DFT results

When initially clean anatase TiO$_2$(101) after adsorption of 3.4 HCl/nm² (1.16 nm² slab cell) is calculated with r²SCAN+rVV10 (remark: from a provisional projection), the average O-Ti back-bond ICOHP before surface modification (bonds that stay intact, surface O that receives 1 added H) is -5.92 eV and the back-bond strength as mean ICOHP after modification, intact O–Ti bonds of surface O bonded to 1 added H is -3.78 eV.